## Sr<sub>3</sub>Ga<sub>4</sub> [No. 71]
hybrid DFT (HSE06) results
V/N: 29.4 Å³/atom